monoclinic Pt2Co3Ni3 in C2/m by optB86b-vdW (remark: doubtful: it includes the strain energy of another functional's geometry) -> mixing energy relative to PtNi3 and PtCo3 in the Cmmm structure 1.29 meV atom⁻¹